First-principles data

TaN [P-6m2], Pd in solid solution, rich limits set by the pure elements or spontaneous vacancies, ignoring other compounds; PBEsol on r²SCAN geometries (remark: the same calculation in r2SCAN missed its lab check; this route is in doubt); equilibrium activation energy of diffusion by N vacancies, from its most stable site (Ta-rich): 8.61 eV; equilibrium activation energy of diffusion by N vacancies, from its most stable site (N-rich): 16.61 eV